| Formula | Space group | Method | Result |
|---|---|---|---|
| Ag3Pt2Ba3 | Cmcm, No. 63 | r²SCAN | Im ε_inter at ħω = 0.5 eV 28; Im ε_inter at ħω = 0.75 eV 37; Im ε_inter at ħω = 1 eV 20; Im ε_inter at ħω = 1.25 eV 18; Im ε_inter at ħω = 1.5 eV 18; Im ε_inter at ħω = 2 eV 10 |
| C5H11KO8S | P21, No. 4 | r2SCAN+rVV10 | mean K Bader volume 19.1 Å^3; mean H Bader volume 4.0 Å^3; mean C Bader volume 6.2 Å^3; mean O Bader volume 15.3 Å^3; mean S Bader volume 5.1 Å^3 |